Calculated properties

r²SCAN+rVV10 run on Mo(110)-(2×1)-O with O in threefold hollows at half-monolayer coverage, band of the symmetric N-C stretch of CH3 bonded to N (one mode per cell) at the reacting site after the step SiMe3(NMe2) → SiMe3* + NMe2*, 1.1 nm² surface cell (remark: not checked against measurements; the product may have lower forms) finished: infrared intensity (per cell, field normal to the surface) = 13 km/mol
DD-PBE0 on HSE06 geometries run on monoclinic HfO2 (#14), Si_Hf-S_O associate, charge +1, spin 1/2, on the O site with 4 Hf at a mean 2.20 Å, about C1 symmetry, nucleus: O with 1 Si at 1.76 Å and 2 Hf at 2.12 to 2.19 Å, 2.62 Å from the atom with the most spin (remark: this charge is never the stable one) finished: isotropic ¹⁷O hyperfine coupling a = -4.22 MHz, axial ¹⁷O hyperfine coupling b (A∥ = a + 2b) = -2.53 MHz, quadrupole coupling eQVzz/h of ¹⁷O = -3.71 MHz, net spin on the atom (in its Voronoi cell) = 0.015 electrons
RPBE//r²SCAN+rVV10 run on GaN (0001) slab carrying 0.75 Cl per top Ga, reaction Ga* + Cl* + Hdmae(g) → Ga(dmae)* + HCl(g) (dmae = 2-dimethylaminoethoxide) at a top Ga atom (originally bonded to 3 N and 2 Cl), 1.05 nm² supercell (remark: not checked against measurements; the polar slab has an unscreened field) finished: reaction energy of the ligand's uptake = 0.81 eV
optB86b-vdW run on bilayer of BiTeCl (Te-Bi-Cl from the bottom) in AbC BcA stacking, site order: bottom to top, uppercase = anion (remark: not checked against measurements) finished: electrostatic potential step (vacuum above minus below) = -1925.0 mV, interlayer shear mode of rigid layers = 12.3 cm-1, interlayer breathing mode of rigid layers = 23.0 cm-1